First-principles data

rhombohedral KRhSe₂ in R-3m | r²SCAN | electron band mass 0.34 m_e
monoclinic C₂₀F₁₈ in C2 | r2SCAN+D4 (remark: doubtful) | electron band mass 8.70 m_e
Cs2SrSnGeSe4 in Cm | mBJ | electron band mass 0.52 m_e
cubic Cs₂LiRhF₆ in Fm-3m | MS2 | electron band mass 2.43 m_e
KMg4PAs2 in P4/mmm, at 2 GPa | HSE06 (remark: doubtful) | electron band mass 0.38 m_e
tetragonal BaCdAsF in P4/nmm, uniaxial [001] strain of +1.5%, laterally clamped | r²SCAN | electron band mass 0.26 m_e
monoclinic C₂H₆O₆ in P2₁/c, external pressure of 3 GPa | optPBE-vdW | electron band mass 4.19 m_e
triclinic C₁₂H₁₆NiO₂S₈ in P-1, external pressure of 2 GPa | rVV10 (remark: doubtful) | electron band mass 2.09 m_e
monoclinic ordered Bi₂S₀.₅Se₀.₅Te₂ in Cm | LDA | electron band mass 0.14 m_e
Li4HF3 in Pm-3m | LDA (remark: doubtful) | electron band mass 1.31 m_e
SiCl4 in I-43m, at 1 GPa | PBEsol+D3(BJ) | electron band mass 0.83 m_e
α-nickel(II) molybdate in C2/m | HSE06 (remark: doubtful) | electron band mass 1.57 m_e
orthorhombic ordered Mg₀.₅Zn₀.₅Na₂SiSe₄ in Amm2, external pressure of 2 GPa | r²SCAN | electron band mass 0.24 m_e
tetragonal MgAs₂O₆ in P-42₁m | SCAN | electron band mass 0.24 m_e
orthorhombic MgCaSTe in Amm2 | r²SCAN | electron band mass 0.25 m_e
cubic Na₆PO₅Br in F-43m | GGA-PBEsol | electron band mass 0.42 m_e
hexagonal TiSiC₂ in P6₃mc, uniaxially strained by -1.5% along [11-20] | r²SCAN (remark: doubtful) | electron band mass 0.67 m_e
trigonal CuCoRhF₆ in P312 | AM05+U (remark: doubtful) | electron band mass 2.49 m_e
trigonal ordered Ga₀.₅Al₀.₅P in P3m1, (0001) in-plane biaxial strain of +1% | GLLB-SC (remark: doubtful) | electron band mass 0.30 m_e
Cs2ScI5 in P4/mmm, +1.5% uniaxial strain along [001], other dimensions held | r²SCAN (remark: doubtful) | electron band mass 2.78 m_e
monoclinic Li₃CrH₆ in C2/m | GGA-PBEsol (remark: doubtful) | electron band mass 1.32 m_e
tetragonal AlB₄N₅ in I-4m2 | LAK | electron band mass 0.51 m_e
triclinic Ag₂CuPO₄ in P1, uniaxially strained by +1.6% along [001] | HSE06 | electron band mass 0.64 m_e
trigonal K₃BiAs₆Se₁₂ in P-3, uniaxial [1-100] strain of +2%, laterally clamped | r²SCAN | electron band mass 0.36 m_e
rhombohedral NaCdI₃ in R-3 | PBEsol+D3(BJ) | electron band mass 0.26 m_e
trigonal PbCd₂S₃ in P3m1 | GGA-PBEsol (remark: doubtful) | electron band mass 0.33 m_e
PbFCl-type lanthanum sulfofluoride, (001) in-plane biaxial strain of -0.5% | GGA-PBEsol | electron band mass 0.44 m_e
hexagonal phosphorus(III) fluoride in P6₃ | MVS | electron band mass 2.17 m_e
Sc2Bi4O9 in C2/m | EV93 | electron band mass 1.38 m_e
tetragonal LaYO₂Te in I4mm, (001) in-plane biaxial strain of -0.8% | r2SCAN+rVV10 | electron band mass 4.40 m_e
tetragonal ordered Al₂Sn₀.₅Ge₀.₅Te in I-4, uniaxially strained by +2.4% along [110] | GGA-PBEsol | electron band mass 0.16 m_e
triclinic C₄H₁₀S in P1 | SCC-DFTB+LJ (tight binding) | electron band mass 4.96 m_e